Simulation summary

| Compound | Space group | Method | Remark | Magnetic moment per atom [μB/atom] |
|---|---|---|---|---|
| cubic Tb3SnN | Pm-3m | DFT (r2SCAN) | 4f moments left out | 0.0 |
| La2Cr3O9 | C2/m | DFT (r2SCAN) | - | 0.0 |
| monoclinic CuSe2Cl | P21 | r²SCAN+rVV10 | - | 0.0 |
| monoclinic Pb2TeSe | Pm | r²SCAN+rVV10 | - | 0.0 |